DFT results

Hf₅NbCo₄ [P4/mmm] by r²SCAN => DOS near E_F (about ±0.2 eV) 0.544 states/eV per atom, spin polarization ratio near the Fermi energy 31.30 %, maximum atom-resolved spin moment 1.409 μ_B
Co₇Ni₂ [P3̄1m] by MACE-MPA-0 (machine-learned potential) => lowest optical-branch frequency at the BZ center (negative for an imaginary mode) 116.9 cm^-1
HfFeIr2 [P4/mmm] by PBEsol (remark: without LO-TO splitting) => highest Γ-point phonon frequency 226 cm^-1
Fe6GaIn [P4/mmm] by HSE06 (remark: doubtful: it relaxed to a cell whose proportions differ from the given one's by over 8%) => V/N 14 Å³ per atom
Ti₅Mo₃ [P4/mmm], under uniaxial strain of -0.75% in the [001] direction by LAK => calculated energy gap 0.0 eV [expt.: unstrained Ti0.625Mo0.375 (alloy, bcc, Im-3m): band gap = 0 eV (a metal, no gap)]
AsCl₃ [R3̄], under 6 GPa by MACE-MPA-0+D3(BJ) (machine-learned potential) => V/N 22 Å³ per atom
Mg₂GeO₄ [Cmc2₁] by PBEsol => hole conductivity effective mass (directional harmonic mean) 1.712 mₑ
PbHgTe₂ [C2/m] by r²SCAN => lattice constant a 14.84 Å, b-axis length 4.473 Å, lattice constant c 7.696 Å, volumetric mass density 8.735 g cm⁻³, nearest-neighbor distance averaged over all atoms 3.121 Å, lattice angle β of the conventional cell 99.29 degrees
Hf₂ZrCr₃N₆ [P6̄2m] by TPSS => formation energy -0.8 eV atom⁻¹
Mg₂AgCl₅ [Cmcm] by r²SCAN => formation energy -1.7 eV atom⁻¹
In₃Al₂P₂As₃ [Imm2] by PET-MAD-S 1.6+D3(BJ) (machine-learned potential) (remark: without LO-TO splitting) => highest Γ-point phonon frequency 404 cm^-1
Fe₂CoPd₈ [C2/m] by PBEsol => net magnetic moment μ 1.0 μ_B/atom